CHCHCHCHCCHCH* → CHCHCCHCHCHC* + H* on Rh(100) by rev-vdW-DF2 (remark: this method missed its lab check) -> forward activation barrier from the adsorbed reactant 0.56 eV